DFT results

crystal, system, method, remark, result
bare Cu(111), "reaction Ru(EtCp)2 → C14H17Ru* + H* (by C-H scission; Ru(EtCp)2 = bis(ethylcyclopentadienyl)ruthenium) at a full inhibitor layer of trichloro(propyl)silane (bound by Si(nPr)Cl3 → SiC3H7Cl2* + Cl*; 2.0 per nm²), less one molecule per cell,, 1.48 nm² cell", optB88-vdW//r2SCAN+rVV10, "not checked against measurements; the inhibitors move aside, over an unknown barrier", reaction energy (from the separated reactants to the adsorbed products) -0.92 eV
one additional La atom in an amorphous SiO2 network carrying one OH group per six Si atoms, mean of per-cell minimum-energy sites, PBEsol on r2SCAN geometries, not checked against measurements; the glass is a bond-switching model, transition level above valence band (+3/+1) 1.39 eV; transition level above valence band (+1/0) 5.14 eV